Formula	Symmetry	Case	Theory	Remark	Result
triclinic Pd3Pt5In4	P-1	-	HSEsol	-	calculated band gap Eg 0.00 eV
trigonal NaMgTeI	P3m1	-	r²SCAN	-	cell length a 4.511 angstrom; c lattice constant 7.644 angstrom; volumetric mass density 3.720 g/cm3; ⟨dNN⟩ 2.862 angstrom
ZrSn2S6	R-3	-	PET-MAD-S 1.6 (machine-learned potential)	doubtful: it includes the strain energy of another functional's geometry	E_f -0.92 eV atom⁻¹
InGa3NAs3	Pm	+1% biaxial strain in the (010) plane	HSEsol	-	cell volume per atom 20.4 Å³ per atom
monoclinic Sc5Nb2O12	C2/m	-	r²SCAN+D3(BJ)	-	cell volume per atom 11.5 Å³ per atom
tetragonal GaB2N2P	I-4m2	-	r²SCAN	-	directional harmonic mean hole mass ⟨1/mh*⟩⁻¹ 0.344 m_e; Hill-averaged shear modulus GH 169.8 GPa; VRH Young's modulus 403.7 GPa; elastic stiffness c11 460.1 GPa; elastic stiffness c12 35.74 GPa
tetragonal Ni2CuAl	I4/mmm	-	LDA	doubtful: it includes the strain energy of another functional's geometry	total-energy difference E − E_P4/mmm 10.21 meV atom⁻¹
trigonal ordered W0.5Mo0.5Al5	P312	-	SG4	-	E_f -0.20 eV atom⁻¹